First-principles data

Calculations on AlScGe [Cmcm] with DFT-r2SCAN yield an e-ph-limited resistivity at 300 K, minimised over current direction of 16.03 μΩ·cm, a ρ_max/ρ_min over crystal directions of 1.89, a ρph(77 K) from Ziman's formula with r2SCAN of 2.41 μΩ·cm, a r2SCAN phonon-limited TCR at 300 K of 0.381 % per K, a r2SCAN Drude scattering time τ at 300 K of 14.3 fs and an intraband plasma energy at the r2SCAN level of 4.07 eV.

Calculations on Cu2MgLa [P63/mmc] with DFT-r2SCAN yield an e-ph-limited resistivity at 300 K, minimised over current direction of 28.72 μΩ·cm, a ρ_max/ρ_min over crystal directions of 2.36, a ρph(77 K) from Ziman's formula with r2SCAN of 7.11 μΩ·cm, a r2SCAN phonon-limited TCR at 300 K of 0.35 % per K, a r2SCAN Drude scattering time τ at 300 K of 7.2 fs and an intraband plasma energy at the r2SCAN level of 4.36 eV.

Calculations on Au3Cd [I4/mmm] with DFT-PBEsol yield an e-ph-limited resistivity at 300 K, minimised over current direction of 4.40 μΩ·cm, a ρ_max/ρ_min over crystal directions of 1.20, an electron-phonon resistivity at 77 K in the Ziman approximation of 1.11 μΩ·cm, a phonon-limited (1/ρ)(dρ/dT) at T = 300 K of 0.34 % per K, a Drude transport lifetime τtr at T = 300 K of 13.5 fs and a ħω_p (PBEsol) of 8.56 eV.

Calculations on ThHS [P4/nmm] with DFT-PBEsol yield an e-ph-limited resistivity at 300 K, minimised over current direction of 23.91 μΩ·cm, a ρ_max/ρ_min over crystal directions of 1.86, an electron-phonon resistivity at 77 K in the Ziman approximation of 5.52 μΩ·cm, a phonon-limited (1/ρ)(dρ/dT) at T = 300 K of 0.37 % per K, a Drude transport lifetime τtr at T = 300 K of 7.8 fs and a ħω_p (PBEsol) of 4.72 eV.

With DFT-PBEsol, we obtain for Ru3ThC [Pm-3m] an e-ph-limited resistivity at 300 K, minimised over current direction of 10.69 μΩ·cm, a ρ_max/ρ_min over crystal directions of 1.00, an electron-phonon resistivity at 77 K in the Ziman approximation of 1.53 μΩ·cm, a phonon-limited (1/ρ)(dρ/dT) at T = 300 K of 0.37 % per K, a Drude transport lifetime τtr at T = 300 K of 19.3 fs and a ħω_p (PBEsol) of 4.87 eV.

Calculations on Zr3B2N2 [R-3m] with DFT-PBEsol yield an e-ph-limited resistivity at 300 K, minimised over current direction of 10.01 μΩ·cm, a ρ_max/ρ_min over crystal directions of 1.70, an electron-phonon resistivity at 77 K in the Ziman approximation of 0.74 μΩ·cm, a phonon-limited (1/ρ)(dρ/dT) at T = 300 K of 0.47 % per K, a Drude transport lifetime τtr at T = 300 K of 15.2 fs and a ħω_p (PBEsol) of 5.26 eV.

Calculations on Au2Nb3Na [P4/mmm] with DFT-PBEsol yield an e-ph-limited resistivity at 300 K, minimised over current direction of 27.12 μΩ·cm, a ρ_max/ρ_min over crystal directions of 2.08, an electron-phonon resistivity at 77 K in the Ziman approximation of 6.02 μΩ·cm, a phonon-limited (1/ρ)(dρ/dT) at T = 300 K of 0.353 % per K, a Drude transport lifetime τtr at T = 300 K of 7.8 fs and a ħω_p (PBEsol) of 4.36 eV.

With DFT-PBEsol, we obtain for Zr6N [R-3] an e-ph-limited resistivity at 300 K, minimised over current direction of 60.65 μΩ·cm, a ρ_max/ρ_min over crystal directions of 1.33, an electron-phonon resistivity at 77 K in the Ziman approximation of 10.87 μΩ·cm, a phonon-limited (1/ρ)(dρ/dT) at T = 300 K of 0.37 % per K, a Drude transport lifetime τtr at T = 300 K of 11.3 fs and a ħω_p (PBEsol) of 2.44 eV.

Calculations on ZnCuPt [Cmmm] with DFT-PBEsol yield an e-ph-limited resistivity at 300 K, minimised over current direction of 3.72 μΩ·cm, a ρ_max/ρ_min over crystal directions of 2.07, an electron-phonon resistivity at 77 K in the Ziman approximation of 1.01 μΩ·cm, a phonon-limited (1/ρ)(dρ/dT) at T = 300 K of 0.35 % per K, a Drude transport lifetime τtr at T = 300 K of 21.3 fs and a ħω_p (PBEsol) of 6.55 eV.

Calculations on L12 PtMn3 [Pm-3m] with DFT-PBEsol yield an e-ph-limited resistivity at 300 K, minimised over current direction of 13.20 μΩ·cm, an average phonon-limited current spin polarization of -6 %, a magnitude of the mean spin polarization P of the phonon-limited conductivity of 6 % and a maximum current spin polarization in any direction (electron–phonon scattering only) of 14 %.

Calculations on Al3Li [P4/mmm] with DFT-r2SCAN yield an e-ph-limited resistivity at 300 K, minimised over current direction of 5.25 μΩ·cm, a ρ_max/ρ_min over crystal directions of 2.91, a ρph(77 K) from Ziman's formula with r2SCAN of 0.66 μΩ·cm, a r2SCAN phonon-limited TCR at 300 K of 0.397 % per K, a r2SCAN Drude scattering time τ at 300 K of 11.3 fs and an intraband plasma energy at the r2SCAN level of 8.01 eV.

With DFT-r2SCAN, we obtain for AgPd3Li2 [P-3m1] an e-ph-limited resistivity at 300 K, minimised over current direction of 3.13 μΩ·cm, a ρ_max/ρ_min over crystal directions of 4.33, a ρph(77 K) from Ziman's formula with r2SCAN of 0.69 μΩ·cm, a r2SCAN phonon-limited TCR at 300 K of 0.363 % per K, a r2SCAN Drude scattering time τ at 300 K of 31.9 fs and an intraband plasma energy at the r2SCAN level of 6.04 eV.

With DFT-PBEsol, we obtain for MoGeSi [P4/nmm] an e-ph-limited resistivity at 300 K, minimised over current direction of 11.45 μΩ·cm, a ρ_max/ρ_min over crystal directions of 1.47, an electron-phonon resistivity at 77 K in the Ziman approximation of 1.44 μΩ·cm, a phonon-limited (1/ρ)(dρ/dT) at T = 300 K of 0.402 % per K, a Drude transport lifetime τtr at T = 300 K of 50.1 fs and a ħω_p (PBEsol) of 2.59 eV.

With DFT-PBEsol, we obtain for AlPd2Mg [Fm-3m] an e-ph-limited resistivity at 300 K, minimised over current direction of 5.56 μΩ·cm, a ρ_max/ρ_min over crystal directions of 1.00, an electron-phonon resistivity at 77 K in the Ziman approximation of 1.04 μΩ·cm, a phonon-limited (1/ρ)(dρ/dT) at T = 300 K of 0.35 % per K, a Drude transport lifetime τtr at T = 300 K of 13.5 fs and a ħω_p (PBEsol) of 8.07 eV.

With DFT-PBEsol, we obtain for Th2Sb2AsS [P4mm] an e-ph-limited resistivity at 300 K, minimised over current direction of 8.02 μΩ·cm, a ρ_max/ρ_min over crystal directions of 131.61, an electron-phonon resistivity at 77 K in the Ziman approximation of 2.07 μΩ·cm, a phonon-limited (1/ρ)(dρ/dT) at T = 300 K of 0.35 % per K, a Drude transport lifetime τtr at T = 300 K of 17.1 fs and a ħω_p (PBEsol) of 4.89 eV.

Calculations on BePd2 [I4/mmm] with DFT-PBEsol yield an e-ph-limited resistivity at 300 K, minimised over current direction of 3.03 μΩ·cm, a ρ_max/ρ_min over crystal directions of 1.75, an electron-phonon resistivity at 77 K in the Ziman approximation of 0.48 μΩ·cm, a phonon-limited (1/ρ)(dρ/dT) at T = 300 K of 0.39 % per K, a Drude transport lifetime τtr at T = 300 K of 28.1 fs and a ħω_p (PBEsol) of 7.02 eV.

With DFT-PBEsol, we obtain for AlRh2Mg [Fm-3m] an e-ph-limited resistivity at 300 K, minimised over current direction of 2.90 μΩ·cm, a ρ_max/ρ_min over crystal directions of 1.00 and a line resistivity at 8 nm linewidth and 300 K (square cross-section) of 15.8 μΩ·cm.

Calculations on SnHf2C [R-3m] with DFT-PBEsol yield an e-ph-limited resistivity at 300 K, minimised over current direction of 17.09 μΩ·cm, a ρ_max/ρ_min over crystal directions of 3.17, an electron-phonon resistivity at 77 K in the Ziman approximation of 3.83 μΩ·cm, a phonon-limited (1/ρ)(dρ/dT) at T = 300 K of 0.37 % per K, a Drude transport lifetime τtr at T = 300 K of 8.4 fs and a ħω_p (PBEsol) of 5.14 eV.

Calculations on PtLiH2 [R-3m] with DFT-PBEsol yield an e-ph-limited resistivity at 300 K, minimised over current direction of 3.04 μΩ·cm, a ρ_max/ρ_min over crystal directions of 136.04, an electron-phonon resistivity at 77 K in the Ziman approximation of 0.78 μΩ·cm, a phonon-limited (1/ρ)(dρ/dT) at T = 300 K of 0.36 % per K, a Drude transport lifetime τtr at T = 300 K of 34.8 fs and a ħω_p (PBEsol) of 5.56 eV.

Calculations on CsPd2As2 [C2/m] with DFT-PBEsol yield an e-ph-limited resistivity at 300 K, minimised over current direction of 26.45 μΩ·cm, a ρ_max/ρ_min over crystal directions of 19.15, an electron-phonon resistivity at 77 K in the Ziman approximation of 8.79 μΩ·cm, a phonon-limited (1/ρ)(dρ/dT) at T = 300 K of 0.35 % per K, a Drude transport lifetime τtr at T = 300 K of 10.3 fs and a ħω_p (PBEsol) of 3.22 eV.

With DFT-PBEsol, we obtain for Pt2Ta [Immm] an e-ph-limited resistivity at 300 K, minimised over current direction of 7.07 μΩ·cm, a ρ_max/ρ_min over crystal directions of 5.00, an electron-phonon resistivity at 77 K in the Ziman approximation of 2.16 μΩ·cm, a phonon-limited (1/ρ)(dρ/dT) at T = 300 K of 0.35 % per K, a Drude transport lifetime τtr at T = 300 K of 10.7 fs and a ħω_p (PBEsol) of 6.13 eV.

With DFT-PBEsol, we obtain for CaLa3Si4 [Amm2] an e-ph-limited resistivity at 300 K, minimised over current direction of 73.67 μΩ·cm, a ρ_max/ρ_min over crystal directions of 1.19, an electron-phonon resistivity at 77 K in the Ziman approximation of 11.58 μΩ·cm, a phonon-limited (1/ρ)(dρ/dT) at T = 300 K of 0.37 % per K, a Drude transport lifetime τtr at T = 300 K of 10.2 fs and a ħω_p (PBEsol) of 2.48 eV.

With DFT-PBEsol, we obtain for AuBaLiSbAs [P4/nmm] an e-ph-limited resistivity at 300 K, minimised over current direction of 21.80 μΩ·cm, a ρ_max/ρ_min over crystal directions of 16.72, an electron-phonon resistivity at 77 K in the Ziman approximation of 6.70 μΩ·cm, a phonon-limited (1/ρ)(dρ/dT) at T = 300 K of 0.35 % per K, a Drude transport lifetime τtr at T = 300 K of 10.2 fs and a ħω_p (PBEsol) of 3.90 eV.

With DFT-PBEsol, we obtain for In9Ir2Ba [P6/mmm] an e-ph-limited resistivity at 300 K, minimised over current direction of 24.95 μΩ·cm, a ρ_max/ρ_min over crystal directions of 1.90, an electron-phonon resistivity at 77 K in the Ziman approximation of 8.10 μΩ·cm, a phonon-limited (1/ρ)(dρ/dT) at T = 300 K of 0.341 % per K, a Drude transport lifetime τtr at T = 300 K of 18.4 fs and a ħω_p (PBEsol) of 2.70 eV.